We ran RPBE//rev-vdW-DF2 on Ni(CH2CHCH2)2 adsorbed on Si-terminated NiSi2(111) precovered with 7.8 Cl per nm² (1.15 nm² cell) (remark: the same calculation in rev-vdW-DF2 missed its lab check on clean surfaces; it may split as it lands) and found that its adsorption energy (negative if bound) is 0.08 eV.

We ran RPBE on a single Ni adatom on bare CoSi2(111), ending in a Si-Co-Si trilayer (not reacted with the substrate) (remark: the same calculation in r2SCAN+rVV10 missed its lab check) and found that its binding energy against the free atom (positive if bound) is 5.02 eV.

When the band of the torsion of CH3 bonded to three Mo (one mode per cell) at the reacting site after the step Pt(MeCp)Me3 → Pt(MeCp)Me2* + Me* on clean Mo(110) surface (simulation cell of 1.1 nm²) is calculated with rev-vdW-DF2 (remark: not checked against measurements; other bonds also changed, which the equation doesn't show; the product may have lower forms), the infrared intensity (per cell, field normal to the surface) is 0.0 km/mol.

When the metathesis reaction SiH2I2 + AlI3 → SiHI3 + AlHI2 in the gas phase is calculated with CCSD(T)//ωB97X-D3(BJ) (remark: not checked against measurements; its basis overbinds saddles with such heavy atoms, so the barrier is probably too low), the activation enthalpy at 298 K (from separated reactants, singlet path) is 67.4 kJ/mol.

We ran B2GP-PLYP-D3(BJ)//ωB97X-D3(BJ) on the gas-phase dissociation MgCpCl → MgCl + Cp (remark: not checked against measurements) and found that its bond dissociation energy at 0 K is 3.59 eV.

We ran PBEsol ΔSCF on r2SCAN+rVV10 geometries on a Cl atom (bonded to Ga of the surface) of reacted SiHCl3 (split into Cl2HSi (on Ga and N) and Cl (on Ga)) on pristine GaN (10-10) facet (adsorption density 1.01 nm⁻²) (remark: its lab check passed, but had no case like this; other products may be lower) and found that its core-level Cl 2p3/2 binding energy (from the vacuum level of the adsorbate-free surface, calibrated to one measured line) is 203.57 eV.

When La substituting for Zr in zircon-type ZrSiO4 (charge 0, spin 1/2, about C1 symmetry, nucleus: Zr with 8 O at 2.05 to 2.31 Å, 2.11 Å from the atom with the most spin) is calculated with r2SCAN on HSE06 geometries (remark: the defect's images may have set the spin's place; the isotropic part is numerically unsure by about 3 MHz; the isotropic part lacks core polarization; in a test radical the isotropic part was over 25% off the all-electron value), the isotropic ⁹¹Zr hyperfine coupling a is 9.02 MHz.

We ran HSE06 (relaxed in HSE06) + transition-state theory with r2SCAN prefactors on V_O defect in amorphous In-Zn oxide, In/Zn = 2/1 (168-atom model no. 3) (remark: a learned potential made the glass; not checked against measurements; corrected for the glass's own relaxation; a lower path may be missing) and found that its log10 of the defect's diffusivity in cm²/s (charge +2, at 100 °C) is -17.0, its log10 of the defect's diffusivity in cm²/s (charge +2, at 200 °C) is -13.5, its log10 of the defect's diffusivity in cm²/s (charge +2, at 300 °C) is -11.2 and its log10 of the defect's diffusivity in cm²/s (charge +2, at 400 °C) is -9.7.

We ran r²SCAN on monolayer Al2SSe2 in the α-In2Se3 structure with atomic sequence Se–Al–S–Al–Se from bottom to top (in a form with sixfold metals and the middle anion centred (AbCaB), on its own relaxed lattice) (remark: not checked against measurements) and found that its energy relative to the polar form is 420.73 meV per 5-atom cell.

We ran HSE06//r2SCAN+rVV10 on the reaction H2O(g) → O(surface) + H2(g) on diamond(111), with one H on each top C atom, after adsorbing 18.3 O per nm² (0.88 nm² cell) (remark: r2SCAN+rVV10 missed its lab check on metals) and found that its mean reaction energy (from zero up to this coverage) is 1.25 eV.

When cleavage of AlClF2* into AlF2* + Cl* on a D0₂₃ ZrAl3(110) slab terminated by Al is calculated with harmonic transition-state theory on r2SCAN+rVV10//rev-vdW-DF2 (remark: the same calculation in rev-vdW-DF2 missed its lab check on barriers), the log10 of the forward rate constant in s⁻¹ (200 °C) is 9.0, the log10 of the forward rate constant in s⁻¹ (300 °C) is 9.7, the log10 of the forward rate constant in s⁻¹ (400 °C) is 10.2, the log10 of the backward rate constant in s⁻¹ (300 °C, per site at unit coverages) is 11.3 and the log10 of the reaction probability per collision from the gas (300 °C) is 0.0.

When an O atom (bonded to 3 In and 1 Zn; 3.75 Å from the defect) at an O vacancy (charge 0; the missing O was bonded to 3 In and 1 Zn; nearest metals In at 2.0 Å, In at 2.2 Å, In at 2.5 Å, Zn at 3.3 Å and In at 3.5 Å) in amorphous In-Zn oxide (In:Zn = 5:1) is calculated with LAK on r2SCAN geometries (remark: such values missed their lab check; a learned potential made the glass; it may ionize in a larger cell), the quadrupole coupling C_Q of ¹⁷O is 2.33 MHz.